1. TiPdTe2S2 in P2/m: PET-OMat-S (machine-learned potential) volume 23.1 Å³ per atom